DFT results

With r2SCAN + spin-orbit coupling, we obtain for ordered Mg$_{0.5}$Hg$_{0.5}$Se in R3m (remark: The undoped crystal's own electrons and holes change the coefficient by 10 μV/K or more up to 10¹⁸ per cm³ at 600 K and up to 10¹⁹ at 900 K, and the second set's often at heavier doping and lower temperature too. Those values, of which some even have their sign reversed, hang on the gap, and on giving electrons and holes the same relaxation time. r2SCAN usually makes a gap too narrow. HSE06 gives these bands a gap of 1.00 eV) an intrinsic carrier concentration n$_i$ at T = 300 K of 3.8e+13 cm^-3, an intrinsic carrier concentration n$_i$ at T = 600 K of 4.2e+16 cm^-3 and an intrinsic carrier concentration n$_i$ at T = 900 K of 6e+17 cm^-3.

Calculations on AuLa$_2$As$_2$O in C2/m with HSE06 + spin-orbit coupling yield an intrinsic carrier concentration n$_i$ at T = 300 K of 6.6e+16 cm^-3, an intrinsic carrier concentration n$_i$ at T = 600 K of 3e+18 cm^-3 and an intrinsic carrier concentration n$_i$ at T = 900 K of 1.4e+19 cm^-3.

Calculations on CdYbGe in P-62m with r2SCAN + spin-orbit coupling (remark: The undoped crystal's own electrons and holes change the coefficient by 10 μV/K or more up to 10²¹ per cm³ at 300 K, up to 10²¹ at 600 K and up to 10²¹ at 900 K, and the second set's often at heavier doping and lower temperature too. Those values, of which some even have their sign reversed, hang on the overlap, and on giving electrons and holes the same relaxation time. r2SCAN can close a real gap) yield an intrinsic carrier concentration n$_i$ at T = 300 K of 2.7e+20 cm^-3, an intrinsic carrier concentration n$_i$ at T = 600 K of 1.1e+21 cm^-3 and an intrinsic carrier concentration n$_i$ at T = 900 K of 2.3e+21 cm^-3.

With r2SCAN + spin-orbit coupling, we obtain for La$_3$Ge$_3$Cl$_2$ in C2/m (remark: The undoped crystal's own electrons and holes change the coefficient by 10 μV/K or more up to 10²¹ per cm³ at 300 K, up to 10²¹ at 600 K and up to 10²¹ at 900 K, and the second set's often at heavier doping and lower temperature too. Those values, of which some even have their sign reversed, hang on the overlap, and on giving electrons and holes the same relaxation time. r2SCAN can close a real gap. HSE06 gives these bands no gap) an intrinsic carrier concentration n$_i$ at T = 300 K of 2.5e+21 cm^-3, an intrinsic carrier concentration n$_i$ at T = 600 K of 2.5e+21 cm^-3 and an intrinsic carrier concentration n$_i$ at T = 900 K of 2.5e+21 cm^-3.

Calculations on C$_7$H$_4$N$_3$OTl in P-1 with r2SCAN + spin-orbit coupling (remark: The holes are so heavy that they may hop rather than move in bands, which the calculation assumes) yield an intrinsic carrier concentration n$_i$ at T = 900 K of 3.6e+15 cm^-3.

With r2SCAN + spin-orbit coupling, we obtain for ordered Ba$_{0.5}$Sr$_{0.5}$AgP in P-3m1 (remark: The undoped crystal's own electrons and holes change the coefficient by 10 μV/K or more up to 10¹⁹ per cm³ at 600 K and up to 10¹⁹ at 900 K, and the second set's often at heavier doping and lower temperature too. Those values hang on the gap, and on giving electrons and holes the same relaxation time. r2SCAN usually makes a gap too narrow. HSE06 gives these bands a gap of 0.72 eV) an intrinsic carrier concentration n$_i$ at T = 300 K of 1.5e+16 cm^-3, an intrinsic carrier concentration n$_i$ at T = 600 K of 1.8e+18 cm^-3 and an intrinsic carrier concentration n$_i$ at T = 900 K of 1.2e+19 cm^-3.

Calculations on MgZnSnSe4 in I-4 with r2SCAN + spin-orbit coupling yield an intrinsic carrier concentration n$_i$ at T = 900 K of 2e+15 cm^-3.

With r2SCAN + spin-orbit coupling, we obtain for Bi$_2$Te$_2$S in P2$_1$/m (remark: The undoped crystal's own electrons and holes change the coefficient by 10 μV/K or more up to 10¹⁹ per cm³ at 300 K, up to 10²⁰ at 600 K and up to 10²¹ at 900 K, and the second set's often at heavier doping and lower temperature too. Those values, of which some even have their sign reversed, hang on the gap, and on giving electrons and holes the same relaxation time. r2SCAN usually makes a gap too narrow. HSE06 gives these bands a gap of 0.18 eV) an intrinsic carrier concentration n$_i$ at T = 300 K of 3.9e+18 cm^-3, an intrinsic carrier concentration n$_i$ at T = 600 K of 3.3e+19 cm^-3 and an intrinsic carrier concentration n$_i$ at T = 900 K of 9.8e+19 cm^-3.

With r2SCAN + spin-orbit coupling, we obtain for ZnHg$_2$S$_3$ in Cmc2$_1$ (remark: The undoped crystal's own electrons and holes change the coefficient by 10 μV/K or more up to 10¹⁸ per cm³ at 600 K and up to 10¹⁹ at 900 K, and the second set's often at heavier doping and lower temperature too. Those values, of which some even have their sign reversed, hang on the gap, and on giving electrons and holes the same relaxation time. r2SCAN usually makes a gap too narrow. HSE06 gives these bands a gap of 1.25 eV) an intrinsic carrier concentration n$_i$ at T = 600 K of 3.5e+16 cm^-3 and an intrinsic carrier concentration n$_i$ at T = 900 K of 5.5e+17 cm^-3.

With r2SCAN + spin-orbit coupling, we obtain for SnHgCuAgTe$_4$ in I-4 (remark: The undoped crystal's own electrons and holes change the coefficient by 10 μV/K or more up to 10²⁰ per cm³ at 300 K, up to 10²⁰ at 600 K and up to 10²⁰ at 900 K, and the second set's often at heavier doping and lower temperature too. Those values, of which some even have their sign reversed, hang on the overlap, and on giving electrons and holes the same relaxation time. r2SCAN can close a real gap. HSE06 gives these bands a gap of 0.11 eV) an intrinsic carrier concentration n$_i$ at T = 300 K of 3.7e+19 cm^-3, an intrinsic carrier concentration n$_i$ at T = 600 K of 5.2e+19 cm^-3 and an intrinsic carrier concentration n$_i$ at T = 900 K of 7.8e+19 cm^-3.

With HSE06 + spin-orbit coupling, we obtain for AgTlI$_2$ in I4/mcm an intrinsic carrier concentration n$_i$ at T = 900 K of 1.2e+15 cm^-3.

Calculations on Al$_2$SiO in I-42d with r2SCAN + spin-orbit coupling (remark: The undoped crystal's own electrons and holes change the coefficient by 10 μV/K or more up to 10²⁰ per cm³ at 300 K, up to 10²¹ at 600 K and up to 10²¹ at 900 K, and the second set's often at heavier doping and lower temperature too. Those values hang on the overlap, and on giving electrons and holes the same relaxation time. r2SCAN can close a real gap. HSE06 gives these bands no gap) yield an intrinsic carrier concentration n$_i$ at T = 300 K of 1.9e+20 cm^-3, an intrinsic carrier concentration n$_i$ at T = 600 K of 2.1e+20 cm^-3 and an intrinsic carrier concentration n$_i$ at T = 900 K of 2.5e+20 cm^-3.

With HSE06 + spin-orbit coupling, we obtain for Cu2GeSe3 in Cc an intrinsic carrier concentration n$_i$ at T = 300 K of 8.4e+14 cm^-3, an intrinsic carrier concentration n$_i$ at T = 600 K of 1.8e+17 cm^-3 and an intrinsic carrier concentration n$_i$ at T = 900 K of 1.9e+18 cm^-3.

With HSE06 + spin-orbit coupling, we obtain for ordered GeSe$_{0.75}$S$_{0.25}$ in Pmn2$_1$ an intrinsic carrier concentration n$_i$ at T = 600 K of 1.7e+15 cm^-3 and an intrinsic carrier concentration n$_i$ at T = 900 K of 1.3e+17 cm^-3.

With r2SCAN + spin-orbit coupling, we obtain for GeSbTe$_3$ in R-3 (remark: The undoped crystal's own electrons and holes change the coefficient by 10 μV/K or more up to 10¹⁸ per cm³ at 300 K, up to 10¹⁹ at 600 K and up to 10²⁰ at 900 K, and the second set's often at heavier doping and lower temperature too. Those values, of which some even have their sign reversed, hang on the gap, and on giving electrons and holes the same relaxation time. r2SCAN usually makes a gap too narrow. HSE06 gives these bands a gap of 0.34 eV) an intrinsic carrier concentration n$_i$ at T = 300 K of 5e+16 cm^-3, an intrinsic carrier concentration n$_i$ at T = 600 K of 1.6e+18 cm^-3 and an intrinsic carrier concentration n$_i$ at T = 900 K of 9.3e+18 cm^-3.

Calculations on Ba2Zn2Sb2O in P63/mmc with HSE06 + spin-orbit coupling yield an intrinsic carrier concentration n$_i$ at T = 600 K of 6.5e+15 cm^-3 and an intrinsic carrier concentration n$_i$ at T = 900 K of 2.1e+17 cm^-3.

With HSE06 + spin-orbit coupling, we obtain for AlSrGeF in P4/nmm an intrinsic carrier concentration n$_i$ at T = 300 K of 5.1e+19 cm^-3, an intrinsic carrier concentration n$_i$ at T = 600 K of 9.5e+19 cm^-3 and an intrinsic carrier concentration n$_i$ at T = 900 K of 1.4e+20 cm^-3.

With HSE06 + spin-orbit coupling, we obtain for Si$_3$C in P-4m2 an intrinsic carrier concentration n$_i$ at T = 300 K of 5.7e+19 cm^-3, an intrinsic carrier concentration n$_i$ at T = 600 K of 9.5e+19 cm^-3 and an intrinsic carrier concentration n$_i$ at T = 900 K of 1.4e+20 cm^-3.

Calculations on Bi$_2$O$_2$S in Pnnm with HSE06 + spin-orbit coupling yield an intrinsic carrier concentration n$_i$ at T = 900 K of 3.4e+16 cm^-3.

With HSE06 + spin-orbit coupling, we obtain for MgAg$_2$GeSe$_4$ in I-4 an intrinsic carrier concentration n$_i$ at T = 900 K of 2.5e+15 cm^-3.

With r2SCAN + spin-orbit coupling, we obtain for Ni$_3$Zr$_3$Sb$_4$ in I-43d (remark: The undoped crystal's own electrons and holes change the coefficient by 10 μV/K or more up to 10¹⁹ per cm³ at 600 K and up to 10²⁰ at 900 K, and the second set's often at heavier doping and lower temperature too. Those values, of which some even have their sign reversed, hang on the gap, and on giving electrons and holes the same relaxation time. HSE06 gives these bands a gap of 0.55 eV) an intrinsic carrier concentration n$_i$ at T = 300 K of 4.6e+15 cm^-3, an intrinsic carrier concentration n$_i$ at T = 600 K of 1.7e+18 cm^-3 and an intrinsic carrier concentration n$_i$ at T = 900 K of 1.7e+19 cm^-3.

With HSE06 + spin-orbit coupling, we obtain for Ag$_2$BaSiTe$_3$Se in P1 an intrinsic carrier concentration n$_i$ at T = 300 K of 1.3e+14 cm^-3, an intrinsic carrier concentration n$_i$ at T = 600 K of 7.6e+16 cm^-3 and an intrinsic carrier concentration n$_i$ at T = 900 K of 8.5e+17 cm^-3.

Calculations on B2 BeTi with HSE06 + spin-orbit coupling yield an intrinsic carrier concentration n$_i$ at T = 300 K of 8.2e+20 cm^-3, an intrinsic carrier concentration n$_i$ at T = 600 K of 9.2e+20 cm^-3 and an intrinsic carrier concentration n$_i$ at T = 900 K of 1.1e+21 cm^-3.

With r2SCAN + spin-orbit coupling, we obtain for hP12-WB$_2$ (remark: The undoped crystal's own electrons and holes change the coefficient by 10 μV/K or more up to 10²¹ per cm³ at 300 K, up to 10²¹ at 600 K and up to 10²¹ at 900 K, and the second set's often at heavier doping and lower temperature too. Those values, of which some even have their sign reversed, hang on the overlap, and on giving electrons and holes the same relaxation time. r2SCAN can close a real gap) an intrinsic carrier concentration n$_i$ at T = 300 K of 8.3e+21 cm^-3, an intrinsic carrier concentration n$_i$ at T = 600 K of 8.4e+21 cm^-3 and an intrinsic carrier concentration n$_i$ at T = 900 K of 8.4e+21 cm^-3.

Calculations on antiperovskite InY$_3$C with r2SCAN + spin-orbit coupling (remark: The undoped crystal's own electrons and holes change the coefficient by 10 μV/K or more up to 10²⁰ per cm³ at 300 K, up to 10²⁰ at 600 K and up to 10²¹ at 900 K, and the second set's often at heavier doping and lower temperature too. Those values, of which some even have their sign reversed, hang on the overlap, and on giving electrons and holes the same relaxation time. r2SCAN can close a real gap. HSE06 gives these bands no gap) yield an intrinsic carrier concentration n$_i$ at T = 300 K of 6.5e+19 cm^-3, an intrinsic carrier concentration n$_i$ at T = 600 K of 1.2e+20 cm^-3 and an intrinsic carrier concentration n$_i$ at T = 900 K of 2.2e+20 cm^-3.

With HSE06 + spin-orbit coupling, we obtain for CdCu$_2$GeSe$_2$S$_2$ in C2 an intrinsic carrier concentration n$_i$ at T = 600 K of 1.9e+14 cm^-3 and an intrinsic carrier concentration n$_i$ at T = 900 K of 2e+16 cm^-3.

Calculations on WTe2 in Pmn21 with HSE06 + spin-orbit coupling yield an intrinsic carrier concentration n$_i$ at T = 300 K of 3.2e+19 cm^-3, an intrinsic carrier concentration n$_i$ at T = 600 K of 7.1e+19 cm^-3 and an intrinsic carrier concentration n$_i$ at T = 900 K of 1.3e+20 cm^-3.

With HSE06 + spin-orbit coupling, we obtain for Ta2Ru3Sn2 in R3m an intrinsic carrier concentration n$_i$ at T = 600 K of 1.6e+16 cm^-3 and an intrinsic carrier concentration n$_i$ at T = 900 K of 5.9e+17 cm^-3.

Calculations on Au$_2$SbS$_2$ in C2/m with HSE06 + spin-orbit coupling yield an intrinsic carrier concentration n$_i$ at T = 600 K of 1.1e+15 cm^-3 and an intrinsic carrier concentration n$_i$ at T = 900 K of 1e+17 cm^-3.

Calculations on PbSe in P6$_3$mc with HSE06 + spin-orbit coupling yield an intrinsic carrier concentration n$_i$ at T = 300 K of 5.1e+17 cm^-3, an intrinsic carrier concentration n$_i$ at T = 600 K of 4.7e+18 cm^-3 and an intrinsic carrier concentration n$_i$ at T = 900 K of 1.6e+19 cm^-3.

With HSE06 + spin-orbit coupling, we obtain for Ba2HfZrS6 in Fm-3m an intrinsic carrier concentration n$_i$ at T = 600 K of 6e+14 cm^-3 and an intrinsic carrier concentration n$_i$ at T = 900 K of 7.1e+16 cm^-3.

Calculations on MgAg$_6$F$_8$ in R-3 with r2SCAN + spin-orbit coupling (remark: The undoped crystal's own electrons and holes change the coefficient by 10 μV/K or more up to 10¹⁸ per cm³ at 600 K and up to 10²⁰ at 900 K, and the second set's often at heavier doping and lower temperature too. Those values, of which some even have their sign reversed, hang on the gap, and on giving electrons and holes the same relaxation time. r2SCAN usually makes a gap too narrow. HSE06 gives these bands a gap of 2.28 eV; The holes are so heavy that they may hop rather than move in bands, which the calculation assumes) yield an intrinsic carrier concentration n$_i$ at T = 600 K of 3.8e+16 cm^-3 and an intrinsic carrier concentration n$_i$ at T = 900 K of 1.5e+18 cm^-3.